DFT results

With r²SCAN, we obtain for niobium on the hafnium site in Hf2Si (I4/mcm, no. 140) (with 6.25% niobium) a DOS within ~0.4 eV of EF of 0.388 states/eV per atom.
Calculations on an isolated sheet of Zr3Se4Te2 (C2/m, no. 12) (1L) with LDA (remark: doubtful) yield a work function Φ of 5.3 eV.
Calculations on Sr2Sn3O8 (C2/m, no. 12) with r2SCAN+D3(BJ)-ATM (remark: doubtful: it includes the strain energy of another functional's geometry) yield a heat of formation of -2.4 eV/atom.
Calculations on Ga2Al3PSb3As (C2) with MACE-MPA-0 (machine-learned potential) yield an atomic volume of 26 Å³ per atom.
With GGA-PBEsol, we obtain for a neutral iron antisite on the platinum site (next to 2 Fe and 10 Ni) in FePt3Ni8 (P2/m, no. 10) (24-atom simulation cell, with respect to the elemental phases) a defect formation enthalpy ΔHf of 0.4 eV.
With r2SCAN+SOC, we obtain for a neutral iridium vacancy defect (site 1 of 3) in Ta3Ir5 (Cmmm, no. 65) (iridium-rich, 32 atoms/cell) (remark: doubtful: it includes the strain energy of another functional's geometry) a defect formation enthalpy ΔHf of 2.2 eV.
With GGA-PBEsol, we obtain for a neutral Zr vacancy in HfZr4TiSi4 (P4/m) (30-atom cell) a DOS within ~0.4 eV of EF of 0.765 states/eV per atom.
Calculations on Hg substituting for Ag (6-fold site) in AgTeO3 (P21/m) (1 in 8) with SCAN+rVV10 (remark: doubtful: it includes the strain energy of another functional's geometry) yield a substitution energy E_sub of 0.9 eV.
With PET-OMat-S (machine-learned potential), we obtain for ordered Fe4NiIn1.5Ga0.5 (Pm, no. 6) a Voigt–Reuss–Hill shear modulus of 50.66 GPa, a VRH Young's modulus of 133.7 GPa, a highest zone-center phonon frequency of the computed cell of 282.2 cm⁻¹, an enthalpy of mixing ΔH_mix from the R-3m end members Fe4NiGa2 and Fe4NiIn2 of 10.65 meV per atom, a ν (Hill average) of 0.319 and a polycrystalline P-wave velocity of 4.727 km/s.
With WC, we obtain for substitutional barium in bcc Nb (with 6.25% barium) a DOS within ~0.4 eV of EF of 1.331 states/eV per atom.
Calculations on Zr3Ni4Ge2Si2 (Immm, no. 71) with GAM yield a computed band gap of 0.0 eV.
With GGA-PBEsol, we obtain for Ti13Si3 (Pmm2, no. 25) a DOS within ~0.4 eV of EF of 1.052 states/eV per atom.
Calculations on ordered Sc2Al0.5In0.5Se (P2/m, no. 10) with LDA (remark: doubtful: it includes the strain energy of another functional's geometry) yield an enthalpy of mixing ΔH_mix from the R-3m end members Sc2InSe and Sc2AlSe of 7.341 meV per atom.
Calculations on Sr2RuCoO6 (C2/m, no. 12) with r2SCAN+rVV10 yield a DOS within ~0.4 eV of EF of 0.390 states/eV per atom, a degree of spin polarisation around EF of 9.22 % and a largest local spin magnetic moment μ_spin of 3.006 μ_B.
Calculations on Zn8N4H3F (C222, no. 21) with GGA-PBEsol yield a me* of 0.25 m_e.
With GGA-PBEsol, we obtain for Sn substituting for In (10-fold site) in AgIn3 (Pm-3m) (1 in 18) a substitution energy E_sub of 0.0 eV.
Calculations on the Sc2SbSe(001) surface (Pnma, no. 62) (thickness t = 13.4 Å) with optB88-vdW (remark: doubtful: it includes the strain energy of another functional's geometry) yield an E_surf of 1.4 J/m2.
With GGA-PBEsol, we obtain for the (100) surface of CsBi2F7 (Cmmm) (3.6 Å film) an E_vac − E_CBM of 3.0 eV.
With PBEsol+DMFT, we obtain for the (001) surface of NaCoF3 (Pnma) (10.7 Å film) (remark: not the ground state) a largest lasting magnetic moment of any d shell in the paramagnetic regime of 2.935 μ_B and a largest instantaneous d-shell magnetic moment of 2.946 μ_B.
Calculations on V2CoNiSi2 (R-3m, no. 166) with GGA-PBEsol (remark: without LO-TO splitting) yield a highest phonon wavenumber at q = 0 (without LO–TO splitting) of 356 cm⁻¹.
Calculations on BaMgGa3 (I-4m2, no. 119) with GGA-PBEsol yield a B0 of 47 GPa.
With PET-OMat-S (machine-learned potential), we obtain for sulfur on the tellurium site (site 3 of 4) in Cd2ZnSeTe2 (P3m1, no. 156) (1 in every 16 substituted) a substitution energy E_sub of -0.4 eV.
With Stillinger-Weber (force field), we obtain for ordered Zn0.4Cd0.6Se0.1S0.1Te0.8 (P1, no. 1) an atomic volume of 30 Å³ per atom.
Calculations on a neutral Be-on-Ag antisite in BeAgVO4 (I-4) (35-atom cell) with r2SCAN+D3(BJ)-ATM yield a total magnetic moment per cell of 1 μ_B and a largest local spin magnetic moment μ_spin of 0.213 μ_B.